Computed values

compound  space group  theory  lowest zone-center optical phonon frequency (negative if imaginary) [1/cm]
LiZnCl3  Cmc21  DFT-LDA  50.21